Computed values

- surface reaction SiCl₂_ads → SiCl_ads + Cl_ads on single-crystal Ru(0001): RPBE//rev-vdW-DF2 (remark: not checked against measurements) reaction energy (each species adsorbed separately) -0.71 eV
- gas-phase reaction MoCp2Cl2 → MoCp2Cl + Cl: RPBE//PBE0-D3(BJ) (remark: not checked against measurements) reaction enthalpy at 298 K 252.9 kJ/mol
- Al-substituted Si₃Ge (P-4m2, 4.17% of the Si sublattice, dopant concentration 1.5×10²¹ cm⁻³), ordered alloy, periodic array of neutral dopants, site beside 2 Si and 2 Ge, at the undoped r2SCAN lattice, site symmetry mm2, no spin-orbit coupling: LAK on r2SCAN geometries (remark: the same calculation in HSE06 missed its lab check; another form is close in energy, and other methods may prefer it) calculated change in the band gap (undoped host with as many holes in jellium) 0.030 eV, optical effective mass (undoped host with as many holes in jellium) 0.391 m_e, unscreened plasma energy (undoped host with as many holes in jellium) 2.31 eV
- vacuum-separated HfO₂ (001) slab containing 6 cation planes and constructed from the non-centrosymmetric orthorhombic structure (space group Pca2_1), polar axis c, with 1 × (F⁻ added on the positive face and O replaced by F on the negative face) per 26 Å² cell: r2SCAN on r2SCAN+rVV10 geometries (remark: not checked against measurements) surface energy (mean of both faces, relative to the crystal and free HF and H2O at 0 K) 1.15 J/m2, energy relative to the bulk monoclinic (P21/c) phase and free HF and H2O at 0 K 376.1 meV per cation, energy of the crystal that it was cut from relative to the bulk monoclinic (P21/c) phase 61.7 meV per cation, vacuum level at the polarization's positive face minus that at its negative face -0.99 eV
- ZnO, V_O defect, charge +1, spin 1/2, about C3v symmetry, nucleus: Zn with 4 O at 1.96 to 2.00 Å, 3.17 Å from the atom with the most spin, mean of 6 alike: r2SCAN on HSE06 geometries (remark: this charge is never the stable one; the isotropic part lacks core polarization) isotropic ⁶⁷Zn hyperfine coupling a 2.36 MHz, axial ⁶⁷Zn hyperfine coupling b (A∥ = a + 2b) 0.31 MHz
- β-Si₃N₄, C_N defect, on the 2c site with 3 Si neighbours at a mean 1.73 Å, with the pure elements as reservoirs: rev-vdW-DF2 with HSE06 band edges (remark: not checked against measurements) formation energy with Fermi level in mid gap 3.18 eV, most stable charge with Fermi level in mid gap -1 e
- CH₂CH₂OH on the (111) surface of rhodium precovered with 9.9 CO species per nm², 1.01 nm² cell: r2SCAN+rVV10//rev-vdW-DF2 (remark: the same calculation in rev-vdW-DF2 missed its lab check on clean surfaces; the slab's lower magnetic state isn't used) formation energy (against CH4(g), H2O(g) and H2(g)) 1.61 eV, change in adsorption energy from the clean surface (positive if weaker) 0.23 eV
- Ga₂O₃ in the amorphous state, O atom (bonded to 3 Ga; 2.94 Å from the defect) at an O vacancy holding two H (charge +2; as one H on metal and a hydroxyl; the missing O was bonded to 3 Ga; nearest metals Ga at 1.8 Å, Ga at 1.9 Å, Ga at 2.2 Å, Ga at 2.8 Å and Ga at 2.9 Å): r2SCAN (remark: not checked against measurements; a learned potential made the glass; without the cell's charged background, about 0.2 eV higher per unit of positive charge; with the core hole its sign may differ) initial-state O 1s binding-energy shift (relative to its element's mean in the defect-free film) 0.02 eV, initial-state O 1s binding-energy shift (relative to the same atom without the defect) 0.18 eV
- 3-atom Mo nucleus on a Cu(100) substrate, lowest form found, unreacted with the surface: PBEsol (remark: the same calculation in r2SCAN+rVV10 missed its lab check) binding energy per atom against isolated adatoms (positive if bound) 1.88 eV, energy to detach one atom as an isolated adatom 2.28 eV, energy per atom relative to the bulk metal 2.08 eV, binding energy per atom against free atoms (positive if bound) 5.04 eV
- gas-phase reaction Sn(OMe)4 + H2O → Sn(OH)(OMe)3 + MeOH: transition-state theory on CCSD(T)//PBE0-D3(BJ) (remark: not checked against measurements; the saddle lies below the separated products; the reactants first form a complex; the barrier from the reactants' complex may be much higher) log10 of the rate per molecule in s⁻¹ under 100 Pa of the co-reactant (200 °C) 2.9, log10 of the rate per molecule in s⁻¹ under 100 Pa of the co-reactant (300 °C) 2.8, log10 of the rate per molecule in s⁻¹ under 100 Pa of the co-reactant (400 °C) 2.7
- Zn at the Σ9 (114)[11̄0] symmetric tilt grain boundary in bcc Mo, substituting for Mo, 4.75 solute atoms per nm²: r2SCAN + Landauer transport (remark: this method missed its lab check on pure metals' clean boundaries; may not be converged) specific resistance added to the clean boundary's 0.099 fΩ m², specific resistance 0.990 fΩ m², mean electron reflection probability 54.9 %, Landauer conductance per area 0.5547 ×10¹⁵ S/m²
- ordered Ge₀.₂₅Si₀.₇₅ [No. 115], Na_Ge defect, an ordered alloy: DD-RSH-CAM (remark: this charge state isn't settled) distance from the Na atom to its nearest neighbour, Si (charge -2) 2.73 Å, displacement of the Na atom from the lattice site (charge -2) 1.02 Å
- alpha-quartz SiO2 [P3221], interstitial Al: HSE06 (remark: a lower state may be missing; this method missed its lab check) highest stable charge 3 e, lowest stable charge -1 e
- W [No. 223], Cuᵢ defect: PBEsol on r2SCAN geometries (remark: not checked against measurements) solution energy (against bulk Cu) 5.85 eV
- SiICH₃* → SiCH₃* + I* on the Si-terminated (101̄1) surface of hexagonal MoSi₂: harmonic transition-state theory on r2SCAN+rVV10//rev-vdW-DF2 (remark: the same calculation in rev-vdW-DF2 missed its lab check on barriers) log10 of the forward rate constant in s⁻¹ (200 °C) 9.7, log10 of the forward rate constant in s⁻¹ (300 °C) 10.2, log10 of the forward rate constant in s⁻¹ (400 °C) 10.6
- the reaction Al(C2H5)F2* → Al(C2H5)F* + F* on γ-TiAl(110): non-spin-polarized r2SCAN+rVV10//rev-vdW-DF2 (remark: the same calculation in rev-vdW-DF2 missed its lab check; these minima needn't be the lowest) forward barrier from the local minimum just before the transition state 0.715 eV, reverse barrier from the local minimum just after the transition state 0.194 eV
- bare amorphous Al2O3, surface Al atom (bonded to 4 O, and to C of the adsorbate; 0.9 Å below the adsorbate-free surface's top heavy atom) beside reacted AlMe3 (split into C2H6Al (on Al and O) and CH3 (on Al)), coverage 0.90 per nm²: r2SCAN on r2SCAN+rVV10 geometries (remark: one small patch, and a learned potential made the glass; other products may be lower) Bader charge of Al (ground state) 2.44 e, Bader charge of Al (with the core hole, counting its charge) 2.76 e
- fragmentation of an isolated MgCl(SH) molecule into MgCl⁻ and SH upon electron attachment: B2GP-PLYP-D3(BJ)//ωB97X-D3(BJ) (remark: not checked against measurements) thermochemical threshold energy at 0 K 1.98 eV
- amorphous InGaZnO4 of low density (4.75 g/cm³), Ga atom (neighbours O at 1.81, 1.89 and 1.97 Å; H at 1.53 Å; nearest metal In at 3.09 Å; 1.53 Å from the defect) at interstitial H (charge -1; as H on metal; nearest metals Ga at 1.5 Å, Ga at 3.2 Å and In at 4.0 Å): r2SCAN (remark: not checked against measurements; a learned potential made the glass; usually not the lowest form at this charge; without the cell's charged background, about 0.2 eV higher per unit of positive charge; with the core hole its sign may differ) initial-state Ga 1s binding-energy shift (relative to its element's mean in the defect-free film) -0.03 eV, initial-state Ga 1s binding-energy shift (relative to the same atom without the defect) -0.15 eV
- fcc Cu(001) / bcc Mo(001) junction, listed from the bottom up, matched at 8:5 surface cells, strained by up to 0.8%, each crystal's close-packed rows turned from the last one's by 18°: PBEsol + Landauer transport (remark: the same calculation in r2SCAN missed its lab check; an idealized interface) specific resistance 1.01 fΩ m², mean electron reflection probability (incident from the lower Cu) 51.8 %, mean electron reflection probability (incident from the upper Mo) 57.5 %, Landauer conductance per area 0.5396 ×10¹⁵ S/m²
- a stack of α-In2Se3-type Ga2Se3 (fourfold side up), α-In2Se3-type Ga2Se3 (fourfold side down) and α-In2Se3-type Ga2Se3 (fourfold side down) (bottom to top) in AcBbA BaAcB AbBcA stacking, sites lettered from the bottom, anions in capitals: HSE06 on r2SCAN+rVV10 geometries (remark: not checked against measurements) mean electrostatic potential at layer 2's atoms minus layer 1's (from the bottom) 7.6 mV, mean electrostatic potential at layer 3's atoms minus layer 2's (from the bottom) -1271.6 mV
- V_O in amorphous In-Ga-O (In:Ga = 2:1 at. ratio), 180-atom sample no. 2, Fermi level at the conduction band minimum, against ½O2: HSE06 (remark: a learned potential made the glass; not checked against measurements; the highest saddle's energy is only estimated) lowest formation energy plus long-range migration barrier (charge +2) 2.93 eV
- GaAs, (V_As + Hᵢ) complex, charge -1, spin 1/2, about C1 symmetry, nucleus: As with 4 Ga at 2.44 to 2.49 Å, 2.49 Å from the atom with the most spin: HSE06 (remark: this charge is never the stable one; the isotropic part lacks core polarization; in a test radical the isotropic part was over 25% off the all-electron value) isotropic ⁷⁵As hyperfine coupling a 168 MHz, axial ⁷⁵As hyperfine coupling b (A∥ = a + 2b) 23.8 MHz
- Al on the Si site at the Σ11 (113)[11̄0] symmetric tilt grain boundary in fluorite NiSi₂, one solute atom per 0.72 nm²: r2SCAN (remark: not checked against measurements) Rice-Wang change in the work of separation per solute atom (negative if embrittling) (solute left where the cleavage finds it) 0.57 eV, change in the work of separation per area (solute left where the cleavage finds it) 0.13 J/m², free-surface segregation energy from a substitutional site in bulk NiSi2 (negative if bound) (solute left where the cleavage finds it) 0.70 eV
- SiI₃N(C(CH₃)(NCH₃))(CH₃)* → Me-amd* + SiI₃* on the Ni/Si-terminated NiSi(111) surface, Me-amd: N,N'-dimethylacetamidinate: harmonic transition-state theory on r2SCAN+rVV10//rev-vdW-DF2 (remark: the same calculation in rev-vdW-DF2 missed its lab check on barriers; a lower path, on which other bonds change too, may exist; only an estimate, as no saddle converged) log10 of the backward rate constant in s⁻¹ (300 °C, per site at unit coverages) -14.0, log10 of the reaction probability per collision from the gas (300 °C) -3.9
- Ni [No. 225], solute element Ag at the (111)-oriented free surface, unreconstructed, with the A step (close-packed, with a square microfacet), on the vicinal (557) surface with terraces 12.0 Å wide, one Ag per 7.3 Å of step, relative to Ag in place of a top-layer Ni atom in the terrace's middle: RPBE on rescaled PBEsol geometries (remark: not checked against measurements) site energy (in place of a step-edge Ni atom) -0.37 eV, site energy (in place of a top-layer Ni atom at the step's foot) 0.25 eV, site energy (attached to the step as an adatom, with the extra Ni atom at the bulk's energy) -0.43 eV, site energy (as an adatom on the terrace, with the extra Ni atom at the bulk's energy) 0.00 eV
- gas-phase reaction SiF2 → SiF + F: optB88-vdW//PBE0-D3(BJ) reaction enthalpy at 298 K 650.2 kJ/mol
- AlF₂I on the Al/Ir-terminated (110) surface of IrAl: rev-vdW-DF2 (remark: a pose with a barely broken bond is lower; some starts fell apart, so it may be short-lived) zero-point energy change on adsorption 0.02 eV, net Bader charge on the adsorbate 0.06 e, work function change on adsorption (one adsorbate per 1.02 nm²) 0.41 eV, highest harmonic wavenumber of the adsorbate 817 cm-1
- Sc₃Rh₅B₂ [No. 127], r2SCAN structure: LAK product ρλ of resistivity and mean free path (constant mean free path, along a) 30.2 ×10⁻¹⁶ Ω m², product ρλ of resistivity and mean free path (constant mean free path, along c) 10.5 ×10⁻¹⁶ Ω m², product ρλ of resistivity and mean free path (constant mean free path, from the conductivity's mean over directions) 18.6 ×10⁻¹⁶ Ω m²
- the aqueous equilibrium [Au(H2O)2]⁺ + C5H7O2⁻ ⇌ [Au(C5H7O2)(H2O)] + H2O, ligand, in any protonation state: acetylacetonate: r2SCAN-D4/SMD//B3LYP-D4 with 12 explicit outer waters (remark: the same calculation in ωB97M-V/SMD missed its lab check; the method's mean absolute error on like measurements is 1.9 log units) log10 of the binding constant at 25 °C 11.0
- TaN(001)/amorphous HfO₂/TaN(001) with an excess of 4.8 O atoms nm⁻², Ta atom (bonded to 5 N at 1.98 to 2.40 Å and 1 O at 2.23 Å; 2.0 Å from the defect's centre; in the electrode's outer plane) at an O vacancy (2.0 Å into the amorphous HfO2 from the electrode's outer plane) in a stack: LAK ΔSCF on r2SCAN geometries (remark: atoms' shifts narrowly missed their lab check; one small model of the interface; the stack has a lower, rebuilt form; includes a wider rearrangement of the stack; atoms move off their sites; a lower structure may be missing) difference of the Ta 4f binding energy from that of gaseous TaF5 (the solid's counted from the Fermi level, and the gas's from the vacuum level) -11.56 eV, core-level Ta 4f binding-energy shift (relative to the mean line inside the electrode without the defect) 0.22 eV
- Si, Be_Si defect, in its lowest form at each charge: HSE06 (remark: the spin is unsure) lowest principal value of the elastic dipole (positive if it expands the crystal) (charge 0) -6.1 eV, middle principal value of the elastic dipole (positive if it expands the crystal) (charge 0) -6.1 eV, highest principal value of the elastic dipole (positive if it expands the crystal) (charge 0) 1.4 eV